zinc-blende AlAs in F-43m, +0.75% biaxial strain in the (110) plane | CHGNet 0.3.0 (machine-learned potential) | E_strain 0.403 meV/atom | mean in-plane normal stress in the tension-positive convention 0.332 GPa
fluorite-type HgF2, -2.4% uniaxial deformation along [111] | PBE+D3(BJ) | E_strain 0.839 meV/atom | σ_uniaxial (tensile > 0) -0.936 GPa